Computed values

Compound & Symmetry & System & Functional & Remark & ¹⁷O HFC principal value A$_{ii}$ (lowest in magnitude) [MHz] & Intermediate-magnitude principal value of the ¹⁷O hyperfine tensor [MHz] & Principal component of A(¹⁷O) with the largest absolute value [MHz] & Core-polarization contribution to the ¹⁷O isotropic hyperfine coupling constant [MHz] \\
\hline
monoclinic HfO2 & P21/c & Co on Hf's site, charge 0, spin 5/2, about C1 symmetry, nucleus: O with 1 Co at 2.06 Å and 3 Hf at 2.12 to 2.22 Å, 2.06 Å from the atom with the most spin & hybrid DFT (HSE06) & a lower, rearranged state exists & -7.18 & -8.39 & -16.7 & 2.30 \\